Simulation summary

| formula | space group | functional | remark | formation energy per atom [eV per atom] | experimental value |
|---|---|---|---|---|---|
| AgAu2Cu9 | No. 164 | PBEsol | - | 0.00 | - |
| PtCuS2 | No. 53 | MS-PBEl | - | -0.18 | - |
| ordered Ta0.25Nb0.75S2 | No. 12 | vdW-DF3-opt2 | - | -1.21 | - |
| lithium aluminum disulfide | No. 122 | PET-OMat-S (machine-learned potential) | - | -1.30 | - |
| AgAu | No. 129 | HSE06 | doubtful: it includes the strain energy of another functional's geometry | -0.02 | Ag0.5Au0.5 (alloy, Fm-3m): formation enthalpy -0.95 kcal/mol (solid solution) |
| Al5Sb3O3 | No. 25 | PBEsol | - | -1.08 | - |
| BaMgS2 | No. 59 | HSE06 | - | -1.94 | - |
| beryllium acetylide | No. 136 | HSE06 | doubtful: it includes the strain energy of another functional's geometry | 0.81 | - |